When gaseous Hf(OMe)4(py)⁺ (doublet, cation of: tetramethoxo(pyridine)hafnium) is calculated with ωB97X-D3(BJ), the ∠(O–Hf–O)_max is 125 °.